First-principles data

## CdHfNSb [P3m1, trigonal]
PET-OMat-S (machine-learned potential) results
formation energy from the elements: -0.01 eV atom⁻¹

## PbFe2SnO6 [P4/mmm, tetragonal]
DFT-PBE results
atomic volume: 11.5 A^3/atom

## In2SbAs [P-4m2, tetragonal], ordered P-4m2 structure with 67% unlike-atom pairs
DFT-PBE results
atomic volume: 33.0 A^3/atom

## anatase HfO2 [I41/amd], -2% biaxial strain in the (001) plane
DFT-PBE results
static k value: 12.1
experimental value: unstrained HfO2 (phase not stated): static permittivity 25 (bulk value)

## ZrHfSi2 [Pmmn, orthorhombic]
rSCAN results
near-Fermi-level density of states (DOS, window half-width ≈ 0.2 eV): 0.372 states/eV per atom

## BaMnAsBi [I4/mmm, tetragonal]
DFT-PBE results
theoretical band gap Eg: 0.00 eV

## MgHg3SeTe3 [P4/mmm]
SCAN results
theoretical band gap Eg: 0.00 eV

## Cu3In [Pm-3m, cubic], cell parameters taken from Ag3In
DFT-r2SCAN results
average nearest-neighbour interatomic distance: 2.962 Å
average of the 12 shortest interatomic distances from the Cu site: 2.962 Å

## lithium indium oxide [P41212, tetragonal]
SevenNet-0+D3(BJ) (machine-learned potential) results
remark: without LO-TO splitting
maximum zone-center phonon frequency (no LO-TO splitting): 602 cm-1

## RuCuAl4 [I422, tetragonal]
DFT-PBE results
c-axis resistivity scaling figure of merit (ρ0λ): 16.58 10⁻¹⁶ Ω m²

## AuCuSn2 [P-3m1, trigonal], (0001) in-plane biaxial strain of -0.8%
DFT-PBE results
out-of-plane strain normal to (0001): 0.567 %

## HfSnS4 [P-3m1]
rev-vdW-DF2 results
formation energy from the elements: -1.13 eV atom⁻¹

## CsCu2Br3 [Cmcm, orthorhombic]
revTPSS results
orientationally averaged effective hole mass (harmonic average): 2.176 m₀

## SiSn [Pmm2, orthorhombic]
HSE03 results
theoretical band gap Eg: 0.18 eV

## hafnium titanate [Pmmm, orthorhombic], (001) in-plane biaxial strain of +1%
PET-MAD-S 1.6 (machine-learned potential) results
E(ε) − E(0): 4.157 meV/atom
mean in-plane stress σ∥ (positive = tensile): 5.670 GPa

## Mg3Cd2O5 [I4/mmm, tetragonal]
PBEsol+U results
orientationally averaged effective hole mass (harmonic average): 0.682 m₀